Computed values

We ran r2SCAN with semicore states on an O atom (bonded to 1 In, 1 Ga and 2 Zn at 1.84 to 2.16 Å) in non-crystalline InGaZnO4 formed by cooling at 270 kelvin per picosecond (no defects, quench #5) (remark: such values missed their lab check; a learned potential made the glass) and found that its ¹⁷O quadrupole coupling C_Q (eQV_zz/h) is -2.61 MHz.
We ran PBE0-D3(BJ)//ωB97X-D3(BJ) on the gas-phase dissociative ionization e⁻ + Si(OMe)2 → Si(OMe) + OCH3⁺ (rearranged) + 2 e⁻ (remark: not checked against measurements) and found that its thermochemical reaction threshold ΔE(0 K) is 11.90 eV.
When the aqueous cleavage of the Si-H bond of Si(GeH3)2F-H (a cluster model of SiGe) by water (3 further explicit waters, in pure water, associative path) is calculated with B3LYP-D4/C-PCM (remark: this method missed its lab check), the free-energy increase ΔG at 25 °C between the two states identified by ωB97M-V as setting the barrier is 85.7 kJ/mol.
When N on Se's site next to Nb on W's site in 2H-WSe2 (space group P63/mmc) (2H polytype, at the measured lattice, charge 0, Cs symmetry, local vibrational mode: the 2nd highest of 3, mainly a stretch of Nb-N) is calculated with DFT (r2SCAN), the proportion of the vibrational mode's kinetic energy localised on the nitrogen of the defect is 0.92, the fractional contribution to the mode kinetic energy from a Nb neighbour 2.02 Å away from the N of the defect is 0.06 and the vibration angle of the defect's N atom with respect to the c-axis is 50 degrees.
When an ordered monolayer of the amine C4H11N (R-NH2 → RNH2*, R = butyl) on pristine (0001) face of the α polymorph of Al2O3 (5.11 molecules/nm², 1 per cell) is calculated with rev-vdW-DF2 (remark: this kind of calculation missed its lab check; such tilts were far too large), the chain tilt angle from the surface normal is 30 degrees.
We ran transition-state theory on optB88-vdW//r2SCAN+rVV10 on tricarbonyl(2,3-dimethylbutadiene)ruthenium adsorbed on a full inhibitor layer of trimethoxy(propyl)silane (bound by Si(nPr)(OMe)3 + H* → SiC5H13O2* + CH4O; 2.8 per nm²) on amorphous SiO2 with 4.1×10¹⁴ OH/cm² (surface cell area 1.45 nm²) (remark: not checked against measurements; one patch of a glass that a learned potential made; the slab has a lower form; with estimated vibrations) and found that its decadic logarithm of the molecular desorption rate constant in s⁻¹ at 150 °C is 10.5, its decadic logarithm of the molecular desorption rate constant in s⁻¹ at 250 °C is 12.0 and its decadic logarithm of the molecular desorption rate constant in s⁻¹ at 350 °C is 13.0.
We ran rev-vdW-DF2 on the reaction SiClF3* → SiClF2* + F* on Ni/Si-terminated NiSi(010) (axes b < a < c) (remark: not checked against measurements) and found that its ΔEr (each adsorbed species calculated separately) is -0.86 eV.
When gaseous SiBr(OMe) (name: bromo(methoxo)silicon) is calculated with ωB97M-V without VV10//ωB97X-D3(BJ) (remark: not checked against measurements), the static electronic polarizability (αxx + αyy + αzz)/3 is 10.3 Å3.
When gaseous [MgBr2]2 (name: magnesium dibromide dimer) is calculated with PBE0-D3(BJ)//ωB97X-D3(BJ) (remark: not checked against measurements), the adiabatic ionization energy is 9.47 eV, the EA (vertical) is 0.77 eV, the adiabatic EA (anion rearranges during geometry optimization) is 1.91 eV and the anion vertical detachment energy (after anion rearrangement) is 2.81 eV.
When lutetium-doped wurtzite AlN (33.3% of cation sites) ((0001) film, -1% epitaxial strain, one Al32Lu16N48 SQS supercell) is calculated with DFT-PBEsol (remark: the same calculation in r2SCAN+rVV10 missed its lab check), the electromechanical coupling coefficient k_t² is 13.2 %.
We ran DFT (r2SCAN) on a free-standing (100) nanofilm (thickness 1.04 nm) of cubic rhodium aluminide (RhAl) (space group Pm-3m, #221) (7-layer slab, Al-terminated on both sides) (remark: this method missed its lab check on elements' work functions; the relaxation wasn't fully converged; magnetic here, unlike the bulk, perhaps spuriously) and found that its work function Φ is 3.97 eV.
We ran DFT-PBEsol on Pca2₁ HfO2 with 12.5% Gd on cation sites, compensated by vacancies on 3.12% of O sites (zero pressure, one Hf28Gd4O62 SQS) (remark: not checked against measurements) and found that its unit-cell dimension a is 5.250 Å, its lattice parameter b is 5.063 Å and its unit-cell dimension along the c axis is 5.114 Å.
We ran ωB97M-V//ωB97X-D3(BJ) on loss of H⁺ from gas-phase C4H2⁺ leaving neutral CHCCC (parent molecule: butadiyne) (remark: not checked against measurements) and found that its ΔE of dissociation at 0 K is 9.07 eV.
When the reaction SiI* → I* + Si* on Mo(110) is calculated with harmonic transition-state theory on RPBE//rev-vdW-DF2 (remark: the saddle is mainly another motion than the bond's breaking), the log10 of the rate constant of the forward reaction in s⁻¹ at 200 °C is 9.7, the log10 of the rate constant of the forward reaction in s⁻¹ at 300 °C is 10.1, the log10 of the rate constant of the forward reaction in s⁻¹ at 400 °C is 10.4 and the log10 of the reverse rate constant in s⁻¹ at 300 °C, per site at unit coverages is 2.2.
We ran r2SCAN-D4//ωB97X-D3(BJ) on the gas-phase ligand-exchange reaction WOF4 + Al(CH3)3 → WO(CH3)F3 + Al(CH3)2F (remark: not checked against measurements) and found that its reaction enthalpy ΔHr (298 K) is -57.2 kJ/mol.
We ran DFT (r2SCAN) on N_{i} in tetragonal titanium trialuminide (TiAl3) (space group I4/mmm, #139) (energetically preferred site, N with 4 Al and 2 Ti neighbors) (remark: rough, from a coarse k-mesh) and found that its Ω_rel is 3.0 Å3.